Calculated properties

formula & space group & case & measured & method & work function [eV] \\
\hline
Mn3Co & Cmcm & (221) surface & - & r2SCAN meta-GGA & 4.58 \\
Dy & P63/mmc & (10-13) surface & Dy (A3 (hcp), P63/mmc): work function 3.09 eV (thermionic) & r2SCAN+rVV10 & 3.17 \\
Au$_2$Ca & Imma & (112)-oriented surface & - & r2SCAN+rVV10 & 3.81 \\
D03 WTa$_3$ & Fm-3m & (331)-oriented surface & - & r2SCAN meta-GGA & 4.32 \\